DFT results

At the HSE06 level, Sr8TeSe3H8 (C2/m) shows a mean distance from Te to its 20 nearest neighbours of 3.688 Å and a mean distance from Se to its 20 nearest neighbours of 3.672 Å.